DFT results

According to r2SCAN meta-GGA, VCrGe2 (P21) has a maximum local magnetic moment of 2.81 μB, a magnetization of 0.00 T and an unsigned degree of spin polarisation at EF of 0.00 %.

According to r2SCAN meta-GGA, FeNi3Ge4 (R3) has a cell volume per atom of 12.7 Å³ per atom.

At the r2SCAN+U level, CaW2O6 (Pmn21) shows a cell volume per atom of 12.6 Å³ per atom.

According to r2SCAN+U, Ni2FeRuO6(01-12) (R3) (remark: may be polar) has a surface energy per unit area of 1.44 J/m².

At the r2SCAN+U level, MgScTaO5 (P21/c) shows a mass density of 5.44 g/cm³.

According to HSE06 hybrid DFT, CuNi3O4 (I4/mmm) has a HSE06 Young's modulus of 245 GPa, a HSE06 shear modulus G of 94 GPa and a K of 203 GPa.

At the r2SCAN meta-GGA level, Mg2Fe2Re2O9 (P-3c1) shows a cell volume per atom of 10.4 Å³ per atom.

At the HSE06 hybrid DFT level, CsRbSrSi4 (R3) shows a calculated smallest valence-to-conduction band separation at the same k-point of 2.17 eV and a calculated E_gap with SO coupling of 2.12 eV.

At the r2SCAN meta-GGA level, FeRhSi (Pnma) shows a cell volume per atom of 12.9 Å³ per atom.

According to r2SCAN+rVV10, Ni2SbP (P21/m) has a mass density of 7.52 g/cm³, an energy relative to the most stable decomposition products of 58 meV per atom, a cohesive energy of the solid of 4.38 eV atom⁻¹ and a N(EF) of 0.47 per eV per atom.

In the lab, LiF (Fm-3m) shows a density of 2.6 g/cm³ (rock-salt) and a cohesive energy of 850 kJ/mol. According to r2SCAN meta-GGA, LiF (Fm-3m) has a mass density of 2.71 g/cm³, an energy relative to the most stable decomposition products of -764 meV per atom and a cohesive energy of the solid of 4.40 eV atom⁻¹.

According to PBEsol+DMFT at 600 K with a fixed double counting, paramagnetic, TbMo2Fe10 (Immm) (double counting: fixed, kelvin: 600) (remark: 4f levels left out; 4f moments left out) has a DMFT-calculated electronic gap of the paramagnet of 0.0 eV, a mass enhancement m*/m from DFT+DMFT of 2.50, a DMFT electronic specific heat coefficient per formula unit of 157.8 mJ/(mol K²), a largest screened local moment along one axis from paramagnetic DMFT of 1.40 μB and a largest unscreened (instantaneous) local moment along one axis within DMFT of 2.24 μB.

According to r2SCAN+U, SrMnWO6 (P-31c) has a mass density of 5.84 g/cm³ and an energy relative to the most stable decomposition products of 38 meV per atom.

According to r2SCAN+U, Fe3WO6 (Pa-3) has a calculated energy gap of 2.36 eV.

At the r2SCAN meta-GGA level, Fe4C (P312) shows a magnetic moment per atom of 1.97 μB/atom.

According to r2SCAN meta-GGA, ScPtZn2(021) (Pmmn) has a workfunction of 4.15 eV.